Computed values

We ran PBE0-D3(BJ)//ωB97X-D3(BJ) on the gas-phase dissociative ionization e⁻ + SnMe2Cl2 → SnMeCl2 + CH3⁺ + 2 e⁻ (remark: not checked against measurements) and found that its thermodynamic threshold (T = 0 K) is 12.80 eV.

When the gas-phase dissociative ionization e⁻ + Nb(NtBu)Cl → NbCl + NtBu⁺ (rearranged) + 2 e⁻ is calculated with B2GP-PLYP-D3(BJ)//ωB97X-D3(BJ) (remark: not checked against measurements), the thermodynamic threshold (T = 0 K) is 11.83 eV.

We ran ωB97M-V//ωB97X-D3(BJ) on dissociative electron attachment to gas-phase SiFBr yielding F⁻ and SiBr (remark: not checked against measurements) and found that its thermodynamic threshold (T = 0 K) is 3.00 eV.

We ran ωB97M-V//ωB97X-D3(BJ) on e + FeH2(CO) → H + FeH(CO)+ + 2e (dissociative ionization, gas phase) (remark: not checked against measurements; a ground state's spin is unsure) and found that its thermodynamic threshold (T = 0 K) is 9.61 eV.

We ran B2GP-PLYP-D3(BJ)//ωB97X-D3(BJ) on the gas-phase reaction e + CF2ICF2I → CF2ICF2 + I⁺ + 2e (parent molecule: tetrafluoro-1,2-diiodoethane) (remark: this method's mean absolute error is over its lab check's limit) and found that its thermodynamic threshold (T = 0 K) is 12.36 eV.

We ran CCSD(T)//ωB97X-D3(BJ) on the gas-phase ion-pair formation e⁻ + SiH2(vinyl) → SiH(vinyl)⁺ + H⁻ + e⁻ (remark: not checked against measurements) and found that its thermodynamic threshold (T = 0 K) is 10.38 eV.

We ran B2GP-PLYP-D3(BJ)//ωB97X-D3(BJ) on the gas-phase dissociative ionization e⁻ + ZrCpBr → ZrCp + Br⁺ + 2 e⁻ (remark: not checked against measurements; a ground state's spin is unsure) and found that its thermodynamic threshold (T = 0 K) is 16.82 eV.

We ran ωB97M-V//ωB97X-D3(BJ) on the gas-phase dissociative ionization e⁻ + Mo(NtBu)2Me → Mo(NtBu)Me + NtBu⁺ (rearranged) + 2 e⁻ (remark: not checked against measurements; the double hybrid and the other functionals disagree) and found that its thermodynamic threshold (T = 0 K) is 10.65 eV.

When dissociative electron attachment to gas-phase (CF3CO)2O producing CF3CO2⁻ and CF3CO (parent molecule: trifluoroacetic anhydride) is calculated with PBE0-D3(BJ)//ωB97X-D3(BJ) (remark: not checked against measurements), the thermodynamic threshold (T = 0 K) is -0.51 eV.

When the gas-phase dissociative ionization e⁻ + Si(OH)3(OEt) → Si(OH)3⁺ + OEt + 2 e⁻ is calculated with CCSD(T)//ωB97X-D3(BJ) (remark: not checked against measurements; a structure keeps a stray imaginary mode), the thermodynamic threshold (T = 0 K) is 12.10 eV.

When the gas-phase dissociative ionization e⁻ + thiophene → C4H3S (SMILES [c]1ccsc1) + H⁺ + 2 e⁻ is calculated with ωB97M-V//ωB97X-D3(BJ) (remark: not checked against measurements), the thermodynamic threshold (T = 0 K) is 18.42 eV.

We ran ωB97M-V//ωB97X-D3(BJ) on the gas-phase dissociative electron attachment e⁻ + BH2(OiPr) → BH2⁻ + OiPr (remark: not checked against measurements; a ground state's spin is unsure) and found that its thermodynamic threshold (T = 0 K) is 5.82 eV.

When the gas-phase dissociative ionization e⁻ + IrF3(NH2) → IrF2(NH2)⁺ + F + 2 e⁻ is calculated with CCSD(T)//ωB97X-D3(BJ) (remark: not checked against measurements), the thermodynamic threshold (T = 0 K) is 12.50 eV.

We ran B2GP-PLYP-D3(BJ)//ωB97X-D3(BJ) on the gas-phase ion-pair formation e⁻ + Si(NEtMe)(OMe)3 → Si(NEtMe)(OMe)2⁺ + OCH3⁻ + e⁻ (remark: not checked against measurements) and found that its thermodynamic threshold (T = 0 K) is 9.22 eV.

When the H⁻/GaH3(thf) DEA channel (gas phase, GaH2(thf) as the neutral fragment) (thf: tetrahydrofuran) is calculated with B2GP-PLYP-D3(BJ)//ωB97X-D3(BJ) (remark: not checked against measurements), the thermodynamic threshold (T = 0 K) is 2.98 eV.

When the gas-phase dissociative ionization e⁻ + MeNH2 → CH2NH2⁺ + H + 2 e⁻ (parent molecule: methylamine) is calculated with ωB97M-V//ωB97X-D3(BJ), the thermodynamic threshold (T = 0 K) is 10.13 eV.

When the gas-phase dissociative ionization e⁻ + GaEtCl2 → GaEtCl⁺ + Cl + 2 e⁻ is calculated with PBE0-D3(BJ)//ωB97X-D3(BJ) (remark: not checked against measurements), the thermodynamic threshold (T = 0 K) is 11.17 eV.

When the gas-phase reaction e + Mo(NH3) → Mo⁺ + NH3 + 2e is calculated with PBE0-D3(BJ)//ωB97X-D3(BJ) (remark: not checked against measurements; a ground state's spin is unsure), the thermodynamic threshold (T = 0 K) is 7.43 eV.

We ran ωB97M-V//ωB97X-D3(BJ) on the gas-phase dissociative ionization e⁻ + CF3CH=CF2 → CF3CCF2⁺ (rearranged) + H + 2 e⁻ (parent molecule: 1,1,3,3,3-pentafluoropropene) and found that its thermodynamic threshold (T = 0 K) is 12.70 eV.

We ran r²SCAN-D4//ωB97X-D3(BJ) on the gas-phase dissociative electron attachment e⁻ + SiMe3(CH2Ph) → SiMe2(CH2Ph)⁻ + CH3 (remark: not checked against measurements) and found that its thermodynamic threshold (T = 0 K) is 2.57 eV.

When the gas-phase dissociative electron attachment e⁻ + ScO(OH) → Sc(OH) + O⁻ is calculated with ωB97M-V//ωB97X-D3(BJ) (remark: not checked against measurements; spin-contaminated), the thermodynamic threshold (T = 0 K) is 5.07 eV.

When the gas-phase dissociative electron attachment e⁻ + In(SiMe3)Cl2 → In(SiMe3)Cl⁻ + Cl is calculated with PBE0-D3(BJ)//ωB97X-D3(BJ) (remark: not checked against measurements), the thermodynamic threshold (T = 0 K) is 2.08 eV.

When the gas-phase reaction e + CoOI2 → CoI2 + O⁺ + 2e is calculated with PBE0-D3(BJ)//ωB97X-D3(BJ) (remark: not checked against measurements; a ground state's spin is unsure; an electronic state is unsure), the thermodynamic threshold (T = 0 K) is 15.70 eV.

We ran r²SCAN-D4//ωB97X-D3(BJ) on dissociative electron attachment to gas-phase HfCl2(NH2)2 producing HfCl2(NH2)⁻ and NH2 (remark: not checked against measurements) and found that its thermodynamic threshold (T = 0 K) is 3.69 eV.